{"compound": "tungsten sulfide WS3", "space_group": "P4/ncc", "system": "two-dimensional (2D) nanosheet, 3 ML", "method": "HSE06@PBE", "computed direct band gap [eV]": 1.554}
{"compound": "tantalum selenide Ta2Se5", "space_group": "Pmmn", "method": "r2SCAN+rVV10", "computed direct band gap [eV]": 1.075}
{"compound": "antifluorite Mg2Sn", "space_group": "Fm-3m", "system": "(111) surface, 7.9 Å film", "method": "r2SCAN+rVV10", "computed direct band gap [eV]": 1.524, "measured": "bulk Mg2Sn (Fm-3m): smallest direct gap 1.2 eV"}
{"compound": "reidite (ZrSiO4)", "space_group": "I41/a", "system": "(001) surface plane, 7.8 Å slab", "method": "HSE06@PBE", "computed direct band gap [eV]": 6.332}
{"compound": "zinc oxide ZnO", "method": "PW91", "computed direct band gap [eV]": 0.819, "measured": "band gap 3.3 eV (hexagonal)"}
{"compound": "In3P2As", "space_group": "P3m1", "method": "PBEsol", "remark": "doubtful: the gap is so narrow that the bands may be crossed or inverted", "computed direct band gap [eV]": 0.140}
{"compound": "calcium vanadium nitride Ca2VN3", "space_group": "C2/c", "system": "(001) surface plane, 17.2 Å slab", "method": "PBE0", "computed direct band gap [eV]": 3.430}
{"compound": "CuPt-ordered Ga2PAs", "space_group": "R3m", "method": "PBE0@PBE", "computed direct band gap [eV]": 2.475, "measured": "GaP0.5As0.5 (alloy, F-43m): smallest direct gap 2.04 eV (polycrystal, 1e+17 carriers per cm³, 300 K, electroreflectance)"}